First-principles data

| Compound | System | Method | Remark | Coverage-induced change in adsorption energy from the clean surface (positive if weaker) [eV] |
|---|---|---|---|---|
| HCO adsorbed on Rh(111) precovered with 1.3 acac per nm² | 1.57 nm² cell, acac: acetylacetonate | optB88-vdW//rev-vdW-DF2 | the same calculation in rev-vdW-DF2 missed its lab check on clean surfaces; an adsorbed state may be short-lived; the clean surface's cell may differ in width | -0.04 |
| CH2 on Cp-precovered Ru(0001) (1.9 Cp/nm²) | periodic surface cell of 1.59 square nanometres | rev-vdW-DF2 | this method missed its lab check on clean surfaces; the clean surface's cell may differ in width | 0.10 |
| CH3CH2O adsorbed on C6H6-precovered Mo(110) with 1.7 C6H6 per nm² | periodic surface cell of 1.75 square nanometres | rev-vdW-DF2 | this method missed its lab check on clean surfaces; the clean surface's cell may differ in width | 0.12 |
| Si3H8 adsorbed on Si-terminated tetragonal MoSi2(112) precovered with 2.4 (CH3)3CN per nm² | 1.65 nm² cell | r²SCAN+rVV10//rev-vdW-DF2 | the same calculation in rev-vdW-DF2 missed its lab check on clean surfaces; the clean surface's cell may differ in width | 0.14 |
| Al(CH3)2Cl adsorbed on Al-terminated θ-CuAl2(001) precovered with 1.1 iPr-amd per nm² | 1.83 nm² cell, iPr-amd: N,N'-diisopropylacetamidinate | r²SCAN+rVV10//rev-vdW-DF2 | the same calculation in rev-vdW-DF2 missed its lab check on clean surfaces; the clean surface's cell may differ in width | -0.04 |
| Ti(CH3)Cl3 adsorbed on Si-terminated C54-TiSi2(111) precovered with 8.8 CH3 per nm² | 1.36 nm² cell | RPBE//rev-vdW-DF2 | the same calculation in rev-vdW-DF2 missed its lab check on clean surfaces; the surface itself rearranges; an adsorbed state may be short-lived; it may split as it lands; may include a further rebuilding of the surface; it binds differently on the clean surface | 0.05 |
| Al(CH3)2(ads) on (Al,Ir)-terminated IrAl(110) with Cl preadsorbed at 7.8 nm⁻² | periodic surface cell of 1.02 square nanometres | r²SCAN+rVV10//rev-vdW-DF2 | the same calculation in rev-vdW-DF2 missed its lab check on clean surfaces; it binds differently on the clean surface | 0.34 |
| CH3 adsorbed on Co/Si-terminated CoSi(100) precovered with 3.2 Me-amd per nm² | 1.56 nm² cell, Me-amd: N,N'-dimethylacetamidinate | optB88-vdW//rev-vdW-DF2 | the same calculation in rev-vdW-DF2 missed its lab check on clean surfaces; the layer has a lower arrangement that the search missed; the clean surface's cell may differ in width | 0.21 |
| (CH3)2NNH2 on (111)-oriented iridium with a preadsorbed MeCp density of 1.9 × 10¹⁴ cm⁻² | periodic surface cell of 1.61 square nanometres | optB88-vdW//rev-vdW-DF2 | the same calculation in rev-vdW-DF2 missed its lab check on clean surfaces; the clean surface's cell may differ in width | 0.39 |
| SiHCl2 adsorbed on Ni/Si-terminated NiSi(111) precovered with 1.9 (EtCp) per nm² | periodic surface cell of 1.54 square nanometres | RPBE//rev-vdW-DF2 | the same calculation in rev-vdW-DF2 missed its lab check on clean surfaces; the clean surface's cell may differ in width | 0.03 |
| RuCl2(CO)3 adsorbed on Al-terminated RuAl(100) precovered with 14.9 Al per nm² | 1.07 nm² cell | RPBE//rev-vdW-DF2 | the same calculation in rev-vdW-DF2 missed its lab check on clean surfaces; it may split as it lands; an adsorbed state may be short-lived; the layer is metastable | 1.38 |
| AlCl3 adsorbed on Al/Sc-terminated Al3Sc(111) precovered with 3.0 (Cp) per nm² | 2.03 nm² cell | optB88-vdW//rev-vdW-DF2 | the same calculation in rev-vdW-DF2 missed its lab check on clean surfaces; the surface itself rearranges; may include a further rebuilding of the surface; the clean surface's cell may differ in width | 0.26 |
| SiH2I on the Ni-terminated (100) surface of δ-Ni2Si (axes b < a < c) bearing 5.7 Cl atoms per nm² | periodic surface cell of 1.05 square nanometres | optB88-vdW//rev-vdW-DF2 | the same calculation in rev-vdW-DF2 missed its lab check on clean surfaces; a pose with a barely broken bond is lower; an adsorbed state may be short-lived | 0.35 |
| CO2 adsorbed on Si-terminated tetragonal WSi2(112) precovered with 9.6 CO per nm² | 1.24 nm² cell | optB88-vdW//rev-vdW-DF2 | the same calculation in rev-vdW-DF2 missed its lab check on clean surfaces; the surface itself rearranges; the layer rearranges into a lower form than its reference; an adsorbed state may be short-lived; the layer has a lower arrangement that the search missed; the search may have missed a lower arrangement of the layer; may include a further rebuilding of the surface; the layer is metastable; it binds differently on the clean surface | 1.53 |
| Rh(CH2CHCH2)(CO) adsorbed on Si-terminated MnP-type RhSi(011) (axes b < a < c) precovered with 6.3 Cl per nm² | periodic surface cell of 1.58 square nanometres | r²SCAN+rVV10//rev-vdW-DF2 | the same calculation in rev-vdW-DF2 missed its lab check on clean surfaces; it binds differently on the clean surface | 0.44 |
| Si2H6 on F-precovered (12.3 F/nm²) Ru/Si-terminated CsCl-type RuSi(110) | periodic surface cell of 0.97 square nanometres | RPBE//rev-vdW-DF2 | the same calculation in rev-vdW-DF2 missed its lab check on clean surfaces; the surface itself rearranges; the layer rearranges into a lower form than its reference; an adsorbed state may be short-lived; it may split as it lands; an adsorbate has partly split; the layer has a lower arrangement that the search missed; may include a further rebuilding of the surface; it binds differently on the clean surface | 1.97 |